DFT results

## Hf₂Zr₂O [P3̄m1]
mBEEF results
energy of formation: -1.03 eV per atom

## Ta₂AuAl [I4/mmm]
SOGGA results
energy of formation: -0.25 eV per atom

## Pd₃InSnBi [R3]
GGA-PBEsol results
energy of formation: -0.32 eV per atom

## AgBiSTe [R3m]
PET-OMAD-S (machine-learned potential) results
energy of formation: -0.19 eV per atom

## ordered ScTe₀.₅S₀.₅ [R3m]
BEEF-vdW results
energy of formation: -1.51 eV per atom

## HfTi₄MoN₆ [P4/mmm]
PET-OMAD-S (machine-learned potential) results
energy of formation: -1.65 eV per atom

## HfAuAgZn [F4̄3m]
GGA-PBEsol results
energy of formation: -0.28 eV per atom

## SnHfS2Se2 [C2]
PET-OMAD-S (machine-learned potential) results
energy of formation: -0.70 eV per atom

## TiPtSi [P6̄2m]
r²SCAN results
energy of formation: -1.03 eV per atom

## LaY₂C₃O₉F₃ [Amm2]
LDA results
remark: doubtful: it includes the strain energy of another functional's geometry
energy of formation: -2.99 eV per atom

## ZrNiCuAl [P6₃mc]
PET-OMat-S (machine-learned potential) results
energy of formation: -0.51 eV per atom

## CsAlS2 [Ama2]
vdW-DF-cx results
remark: doubtful: it includes the strain energy of another functional's geometry
energy of formation: -1.43 eV per atom

## ordered In₀.₆Ga₀.₄N [R3m]
PET-OMat-S (machine-learned potential) results
energy of formation: -0.12 eV per atom

## HfZrTi2Ni4Ge4 [Pm]
HSE results
energy of formation: -0.81 eV per atom

## CdHgC4N4Se2S2 [C2]
r²SCAN results
energy of formation: 0.16 eV per atom

## WRu₂Cu [Fm3̄m]
revTPSS results
energy of formation: 0.10 eV per atom

## Al₃PSb₂ [Pmm2]
TM results
remark: doubtful: it includes the strain energy of another functional's geometry
energy of formation: -0.15 eV per atom

## glaserite-type K₃NaMo₂O₈ [P3̄m1]
WC results
remark: doubtful: it includes the strain energy of another functional's geometry
energy of formation: -2.12 eV per atom

## Sr₄BiAs [Cmcm]
HSE results
energy of formation: -0.90 eV per atom

## NbMnFe [Imma]
revTPSS results
remark: doubtful: it includes the strain energy of another functional's geometry
energy of formation: -0.11 eV per atom

## Ca₄Nb₂S₉ [P6₃/m]
LDA results
remark: doubtful: it includes the strain energy of another functional's geometry
energy of formation: -1.60 eV per atom

## Se2S [C2]
r2SCAN+D3(BJ) results
remark: doubtful: it relaxed to a cell whose proportions differ from the given one's by over 8%
energy of formation: 0.00 eV per atom

## CdTlPSe [R3m]
GAM results
energy of formation: -0.06 eV per atom

## MnFe₅P [P4/mmm]
AM05 results
remark: doubtful: it includes the strain energy of another functional's geometry
energy of formation: -0.18 eV per atom

## Sr₂CdTeO₆ [Fm3̄m]
MACE-MPA-0 (machine-learned potential) results
energy of formation: -2.05 eV per atom

## CdZn3SnO6 [R3m]
vdW-DF2 results
energy of formation: -1.53 eV per atom

## CaCoAlSi2 [I-4m2]
LDA results
remark: doubtful: it includes the strain energy of another functional's geometry
energy of formation: -0.51 eV per atom

## Hg4MgZnSeTe5 [Cm]
r²SCAN results
energy of formation: -0.42 eV per atom

## ZnPI [Cmcm]
HSE06+D3(BJ) results
energy of formation: -0.54 eV per atom

## HgIn₂Te₄ [P4̄2m]
GGA-PBEsol results
energy of formation: -0.25 eV per atom

## TaTi₃C₂N₂ [I4/mmm]
r2SCAN+D3(BJ) results
energy of formation: -1.48 eV per atom

## BaCaZnIn [F4̄3m]
vdW-DF-cx results
energy of formation: -0.32 eV per atom